Compound	Symmetry	Theory	Result
Mn2MgF6	R-3	r²SCAN+U	mean phonon frequency (Mg) 347 cm-1; mean phonon frequency (Mn) 201 cm-1; mean phonon frequency (F) 278 cm-1
BiSbTe3	P2/m	r²SCAN+rVV10	mean phonon frequency (Bi) 68 cm-1; mean phonon frequency (Sb) 87 cm-1; mean phonon frequency (Te) 89 cm-1